crystal; space group; system; theory; remark; formation enthalpy [eV]
Mg2PbSnSe4; Pmm2; neutral Se vacancy (site 3 of 4), 32-atom cell, from the pure elements; rVV10; doubtful: it includes the strain energy of another functional's geometry; 2.2
intermetallic CrPt2Al; P4/mmm, #123; neutral Pt-site vacancy, 32-atom supercell, elemental reference states; r²SCAN; -; 2.4
zirconium tin telluride ZrSnTe4; Imma, #74; neutral Sn-site vacancy, 24-atom supercell, elemental reference states; r²SCAN+SOC; doubtful: it includes the strain energy of another functional's geometry; 2.0
thallium copper hafnium selenide Tl2Cu2HfSe4; C2/m, #12; neutral Cu-site vacancy, 27-atom supercell, elemental reference states; PBEsol; -; 0.5
intermetallic TiNbMo2Al12; I4/mmm, #139; neutral Nb-on-Al antisite (next to 8 Al and 4 Mo), 32-atom supercell, elemental reference states; mBEEF; doubtful: it includes the strain energy of another functional's geometry; 0.5
Cu4I3Cl; P-43m, #215; neutral I-site vacancy, 32-atom supercell, elemental reference states; LDA; doubtful: it includes the strain energy of another functional's geometry; 2.8
intermetallic Zr2TiRh3; Immm, #71; neutral Rh-on-Zr antisite, 36-atom supercell, elemental reference states; SevenNet-l3i5 (machine-learned potential); -; 0.8
V3Ag2SbS6; P-62m; neutral Sb-on-Ag antisite, 36-atom cell, from the pure elements; HSE06; doubtful: it includes the strain energy of another functional's geometry; -0.6
W2S3Se; Imm2, #44; neutral S-site vacancy (site 1 of 3), 24-atom supercell, elemental reference states; rVV10; -; 3.4
Sc2Bi2Sb2Te9; -; neutral Sb-on-Sc antisite (site 1 of 2) in a sheet, 30-atom supercell, elemental reference states; r²SCAN; -; 3.3
BiP (bismuth monophosphide); P2/m, #10; neutral Bi-site vacancy, 32-atom supercell, Bi-rich conditions; r²SCAN; -; 1.6
In2AlAsSb2; Pm, #6; neutral In-site vacancy (site 1 of 4), 24-atom supercell, elemental reference states; HSE06; doubtful: it includes the strain energy of another functional's geometry; 2.9
intermetallic Sc4NiCu3; P4/mmm, #123; neutral Ni-on-Cu antisite (site 2 of 2), 32-atom supercell, elemental reference states; PET-OMat-S (machine-learned potential); -; -0.4
Ge5Si3C6; P1, #1; neutral Ge interstitial, 28-atom supercell, elemental reference states; LDA; doubtful: it includes the strain energy of another functional's geometry; 3.8
Ta2Sn3S2Se8; P3m1, #156; neutral Se-site vacancy (site 6 of 8), 45-atom supercell, elemental reference states; rVV10; -; 0.9
In5P2As3; Cm, #8; neutral P-on-In antisite (site 2 of 5), 30-atom supercell, elemental reference states; MACE-MPA-0 (machine-learned potential); -; 1.8
intermetallic MgRh4Zn2In; P4/mmm, #123; neutral Mg-site vacancy, 32-atom supercell, elemental reference states; PBEsol; -; 3.3
titanium gallium aluminum nitride Ti4GaAlN2; P-6m2, #187; neutral Al-site vacancy, 32-atom supercell, elemental reference states; r²SCAN; -; 3.3
NaYO2 (sodium yttrium oxide); C2/c, #15; neutral O-site vacancy (6-fold site), 32-atom supercell, elemental reference states; HSE06; doubtful: it includes the strain energy of another functional's geometry; 6.7
Si2CGe; Pmc2_1, #26; neutral Si-site vacancy (site 3 of 4), 32-atom supercell, elemental reference states; HSE06; doubtful: it includes the strain energy of another functional's geometry; 1.5
intermetallic Ir6InAl; P4/mmm, #123; neutral Al-on-Ir antisite (next to 4 Al and 8 Ir), 32-atom supercell, elemental reference states; HSE06; doubtful: it includes the strain energy of another functional's geometry; -1.6
Au4GeSb3; Pm-3m, #221; neutral Ge-on-Au antisite (next to 6 Sb), 32-atom supercell, elemental reference states; HSE06; doubtful: it includes the strain energy of another functional's geometry; 0.2
intermetallic Rh5In7; I4mm, #107; neutral In-site vacancy (site 2 of 3), 36-atom supercell, Rh-rich conditions; OFR2; doubtful: it includes the strain energy of another functional's geometry; 1.8
hafnium germanide Hf3Ge; P1, #1; neutral Ge interstitial, 32-atom supercell, Ge-rich conditions; r²SCAN; -; 1.1
intermetallic Zn7Al; Fm-3m, #225; neutral Al-on-Zn antisite (next to 2 Al and 10 Zn), 32-atom supercell, Al-rich conditions; r²SCAN+D3(BJ); -; 0.1
intermetallic Ca2Rh4InGa3; P-4m2, #115; neutral Ga-site vacancy (5-fold site), 30-atom supercell, elemental reference states; HSE06; doubtful: it includes the strain energy of another functional's geometry; 3.0
tantalum cobalt phosphide Ta4CoP; I422, #97; neutral Ta-on-Co antisite, 24-atom supercell, elemental reference states; MACE-MPA-0 (machine-learned potential); -; 2.9
silver aluminum telluride Ag2AlTe3; Cc, #9; neutral Al-site vacancy, 36-atom supercell, elemental reference states; PBEsol; -; 2.6
YTaCo4B4; P4/mmm; neutral B vacancy (4-fold site), 40-atom cell, from the pure elements; r²SCAN+rVV10; -; 2.6
Ga5N2P2Sb; Cm; neutral P vacancy (site 2 of 2), 30-atom cell, from the pure elements; LDA; doubtful: it includes the strain energy of another functional's geometry; 2.6
cubic cesium cadmium trichloride; Pm-3m, #221; neutral Cd-site vacancy, 40-atom supercell, elemental reference states; PBEsol; -; 4.5
Ca2CuN2; I4/mmm; neutral Cu-on-Ca antisite, 25-atom cell, from the pure elements; HSE06; doubtful: it includes the strain energy of another functional's geometry; 3.7